Calculated properties

Crystal; System; Method; Remark; Result
amorphous Si3N4 with 4.3 NH2 and 4.3 NH per nm²; "reaction [C2H3O2]* + Hf(NO3)4 → NO3* + [C2H3O2]Hf(NO3)3 at a full inhibitor layer of acetic acid (bound by AcOH + NH2* → C2H3O2* + NH3; 4.3 per nm²), 1.16 nm² cell, gas at 10 Pa"; transition-state theory on optB88-vdW//r2SCAN+rVV10; "not checked against measurements; from a constrained structure, not a true saddle; its edge-sharing tetrahedra may be unusually reactive; one patch of a glass that a learned potential made; the slab has a lower form; with estimated vibrations"; log10 of the rate constant from the adsorbed state in s⁻¹ at 250 °C -12.9
a-Al2O3 (7.2 OH/nm²); "reaction O-H* + MoCl5 → O-MoCl4* + HCl at a full inhibitor layer of aniline (bound by aniline + OH* → C6H6N* + H2O; 4.5 per nm²), surface cell area 1.11 nm², p = 10 Pa"; transition-state theory on optB88-vdW//r2SCAN+rVV10; "not checked against measurements; from a constrained structure, not a true saddle; one patch of a glass that a learned potential made; the slab has a lower form; with estimated vibrations"; log10 of the rate constant from the adsorbed state in s⁻¹ at 400 °C -21.8
clean (110) surface of tungsten; "reaction HfCp(NMe2)3 → Hf(C5H5)(NMe2)2* + NMe2* (HfCp(NMe2)3 = (cyclopentadienyl)tris(dimethylamido)hafnium) at a full inhibitor layer of butylphosphonic acid (bound by BuPO3H2 → PC4H10O3* + ½ H2; 5.4 per nm²), less one molecule per cell,, surface cell area 1.48 nm², p = 10 Pa"; transition-state theory on rev-vdW-DF2//r2SCAN+rVV10; "not checked against measurements; a surface atom is drawn up, over an unknown barrier; from a constrained structure, not a true saddle; the inhibitors move aside, over an unknown barrier; the reference layer relaxed to a lower form; with estimated vibrations"; log10 of the rate constant from the adsorbed state in s⁻¹ at 250 °C -83.9
bare TiN(100); "reaction MoF6 → MoF6* (between the inhibitors) at a full inhibitor layer of bis(dimethylamino)dimethylsilane (bound by SiMe2(NMe2)2 → SiC4H12N* + C2H6N*; 1.1 per nm²), less one molecule per cell,, 1.78 nm² cell, gas at 10 Pa"; transition-state theory on rev-vdW-DF2//r2SCAN+rVV10; "not checked against measurements; a lower path may exist; from a constrained structure, not a true saddle; the top may be a constrained point on the way into the layer; with estimated vibrations"; log10 of the rate constant from the adsorbed state in s⁻¹ at 400 °C -9.1
a-SiO2 (4.1 OH/nm²); "reaction O-H* + Hf(MeCp)2Me(OMe) → O-Hf(MeCp)2(OMe)* + CH4 (Hf(MeCp)2Me(OMe) = methoxo(methyl)bis(methylcyclopentadienyl)hafnium) at a full inhibitor layer of trimethoxy(propyl)silane (bound by Si(nPr)(OMe)3 + H* → SiC5H13O2* + CH4O; 2.8 per nm²), less one molecule per cell,, surface cell area 1.45 nm², p = 10 Pa"; transition-state theory on rev-vdW-DF2//r2SCAN+rVV10; "not checked against measurements; an unconfirmed saddle; one patch of a glass that a learned potential made; the slab has a lower form; with estimated vibrations"; log10 of the rate constant from the adsorbed state in s⁻¹ at 250 °C 1.5
a-HfO2 (6.7 OH/nm²); "reaction HfCl4 → HfCl3* + Cl* at a full inhibitor layer of trimethoxy(phenyl)silane (bound by SiPh(OMe)3 + H* → SiC8H11O2* + CH4O; 2.5 per nm²), surface cell area 1.19 nm², p = 10 Pa"; transition-state theory on HSE06-D3(BJ)//r2SCAN+rVV10; "not checked against measurements; an unconfirmed saddle; one patch of a glass that a learned potential made; with estimated vibrations"; log10 of the rate constant from the adsorbed state in s⁻¹ at 250 °C -7.1
amorphous Ta2O5 with 4.7 OH per nm²; "reaction MoCl5 → MoCl4* + Cl* at a full inhibitor layer of aniline (bound by aniline + OH* → C6H6N* + H2O; 3.9 per nm²), 1.27 nm² cell, gas at 10 Pa"; transition-state theory on optB88-vdW//r2SCAN+rVV10; "not checked against measurements; from a constrained structure, not a true saddle; its electronic state is in doubt; one patch of a glass that a learned potential made; the adsorbed precursor is ionized, so this holds only at about one per cell; the constraint may raise the top; the slab has a lower form; with estimated vibrations"; log10 of the rate constant from the adsorbed state in s⁻¹ at 400 °C -4.7
clean (0001) surface of ruthenium; "reaction [C5H14NSi]* + Ta(NMe2)5 → NMe2* + [C5H14NSi]Ta(NMe2)4* (Ta(NMe2)5 = pentakis(dimethylamido)tantalum) at a full inhibitor layer of (dimethylamino)trimethylsilane (bound by SiMe3(NMe2) → SiC5H14N* + ½ H2; 1.9 per nm²), less one molecule per cell,, surface cell area 1.57 nm², p = 10 Pa"; transition-state theory on rev-vdW-DF2//r2SCAN+rVV10; "not checked against measurements; from a constrained structure, not a true saddle; with estimated vibrations"; log10 of the rate constant from the adsorbed state in s⁻¹ at 250 °C -23.5
bare Cu(111); "reaction Zr(NMe2)4 → Zr(NMe2)3* + NMe2* (Zr(NMe2)4 = tetrakis(dimethylamido)zirconium) at a full inhibitor layer of acetic acid (bound by AcOH → C2H3O2* + ½ H2; 6.7 per nm²), less one molecule per cell,, 1.48 nm² cell, gas at 10 Pa"; transition-state theory on optB88-vdW//r2SCAN+rVV10; "not checked against measurements; a higher saddle may lie on the way; the inhibitors move aside, over an unknown barrier; the top may be a constrained point on the way into the layer; with estimated vibrations"; log10 of the rate constant from the adsorbed state in s⁻¹ at 250 °C 7.9
clean (110) surface of molybdenum; "reaction MoOCl4 → MoOCl3* + Cl* at a full inhibitor layer of acetic acid (bound by AcOH → C2H3O* + O* + ½ H2; 3.9 per nm²), less one molecule per cell,, surface cell area 1.54 nm², p = 10 Pa"; transition-state theory on optB88-vdW//r2SCAN+rVV10; "not checked against measurements; from a constrained structure, not a true saddle; with estimated vibrations"; log10 of the rate constant from the adsorbed state in s⁻¹ at 400 °C 12.3